First-principles data

- dissociation of adsorbed HCHO into adsorbed CH2 and O on the Rh(111) surface precovered with 1.9 MeCp ligands per nm², slab area 1.57 × 10⁻¹⁴ cm² per cell: r2SCAN+rVV10//rev-vdW-DF2 (remark: the same calculation in rev-vdW-DF2 missed its lab check on clean surfaces' barriers; any barrier to entering the layer is left out; the slab's lower magnetic state isn't used) energy of the transition state relative to the gas-phase reactant -0.22 eV
- *MoO2Cl2 → *MoOCl2 + *O on CH3*-precovered Mo(321), 7.2 CH3* nm⁻², slab area 1.11 × 10⁻¹⁴ cm² per cell: rev-vdW-DF2 (remark: this method missed its lab check on clean surfaces' barriers; the saddle has no imaginary mode on a rigid slab; the layer rearranges into a higher form than its reference, and a lower one may exist; the search may have missed a lower arrangement of the layer) energy of the transition state relative to the gas-phase reactant -3.36 eV, energy of the transition state less that on the clean surface, both relative to the gas 2.53 eV